Task: estimate the r2SCAN+rVV10 result for the band of the Hf-O stretch of O bonded to Hf and Si (mixed with the antisymmetric Hf-O stretch of O bonded to three Hf and Si; Si-O stretch of O bonded to three Hf and Si; one mode per cell) at the reacting site after the step O-H* + Si(nPr)Cl3 → O-Si(nPr)Cl2* + HCl on hydroxylated monoclinic HfO2(-111), with 2.3 terminal OH and 2.3 bridging OH per nm² (1.3 nm² cell) (remark: such values missed their lab check in r2SCAN+rVV10; the product may have lower forms).
Answer: harmonic wavenumber 621 cm-1 and harmonic wavenumber with D in place of H 620 cm-1

Task: estimate the rev-vdW-DF2 result for the band of the rock of CH3 bonded to Al (the lower in wavenumber of 2 such; one mode per cell) at the reacting site after the step AlMe2* → AlMe* + Me* (earlier: AlMe3 monomer dissociates at its bond to Me) on bare amorphous InGaZnO4 (cell area 1.2 nm²) (remark: such values missed their lab check in r2SCAN+rVV10; one small patch, and a learned potential made the glass; the product may have lower forms).
Answer: harmonic wavenumber 636 cm-1

Task: estimate the PBEsol at r2SCAN's lattice result for Si on Ga's site next to interstitial O in beta-Ga2O3 in C2/m (charge +1, at a 4-fold site of Ga and a 3-fold site of O, Cs symmetry, local vibrational mode: the highest of 5, mainly a stretch of O-O) (remark: its lab check passed, but had no case like this).
Answer: harmonic wavenumber 1032 cm-1

Task: estimate the r2SCAN+rVV10 result for the band of the antisymmetric C-H stretch of CH3 bonded to Si (6 modes per cell) at the reacting site before the step O-SiMe3* + GaMe3 → O-GaMe2* + SiMe4 (earlier: SiMe3(NMe2) binds at O-H and loses NMe2 as HNMe2) on Q³ α-cristobalite SiO2(101) surface (4.9 SiOH nm⁻²) (cell area 1.6 nm²) (remark: such values missed their lab check in r2SCAN+rVV10).
Answer: harmonic wavenumber (intensity-weighted mean) 3094 cm-1, anharmonic wavenumber (Morse estimate) 2968 cm-1 and harmonic wavenumber with D in place of H 2288 cm-1